Task: estimate the r2SCAN+rVV10//rev-vdW-DF2 result for the reaction NH* → H* + N* on Mo(110) precovered with 12.5 NH per nm² (1.12 nm² cell) (remark: the same calculation in rev-vdW-DF2 missed its lab check on clean surfaces' barriers; the layer rearranges into a higher form than its reference, and a lower one may exist).
Answer: reaction barrier measured from the adsorbed reactant 1.43 eV

Task: estimate the r2SCAN+rVV10//rev-vdW-DF2 result for the reaction Ru(C6H6)(chd)* → Ru(cyclo[CH2CHCHCHCHCH])(C6H6)* + H* on Ru(0001) precovered with 10.1 H per nm² (1.59 nm² cell, chd: 1,3-cyclohexadiene) (remark: the same calculation in rev-vdW-DF2 missed its lab check on clean surfaces' barriers; the search may have missed a lower arrangement of the layer).
Answer: reaction barrier measured from the adsorbed reactant 1.29 eV and ΔΔE_TS (covered − clean, each vs. gas phase) 0.26 eV